Computed values

* Ti<sub>7</sub>N<sub>8</sub> (titanium nitride) in P-3m1, (0001) surface: r2SCAN surface energy 0.7 J/m²
* BaPbBiSbO<sub>6</sub> in Pmn2<sub>1</sub>: r2SCAN net magnetic moment 0.0 μB per atom
* Mg2BeS3 in Cmc21, P on S's site: the study of a defect (r²SCAN, along one configuration coordinate) room-temperature width of the acceptor's emission band 0.45 eV, defect's Huang-Rhys factor 10.9
* Ba<sub>5</sub>Sc<sub>6</sub>O<sub>14</sub> (barium scandium oxide) in Cmc2<sub>1</sub>: r2SCAN shear modulus 17 GPa, Young's modulus 48 GPa
* LiInN in P-3m1: HSE06 theoretical band gap 1.6 eV
* BaTaReO<sub>7</sub> (barium tantalum rhenium oxide) in R-3: r2SCAN formation energy -2.6 eV per atom
* Zn3Sn3As2P4 in I-42d: DD-r²SCANH with spin-orbit coupling excess of the least direct gap over the band gap by DD-r2SCANH 0.00 eV
* CsNbN<sub>2</sub> (cesium niobium nitride) in I-42d: r²SCAN+rVV10 density 5.06 g/cm³, cohesive energy 5.34 eV/atom
* CuSi<sub>2</sub>N<sub>3</sub> in Cmc2<sub>1</sub>: r2SCAN bulk modulus 141 GPa
* ordered SiSe<sub>1.5</sub>S<sub>0.5</sub> in C2: r²SCAN+rVV10 volume 25 Å³ per atom
* NaGeB<sub>3</sub> in R-3m, gallium at the germanium position: the study of a defect (r²SCAN+rVV10, against HSE06's band edges) defect's formation energy in mid-gap, under the growth that favours it 0.84 eV
* intermetallic Mn<sub>3</sub>Pd in Pm-3n: r2SCAN formation energy -0.2 eV per atom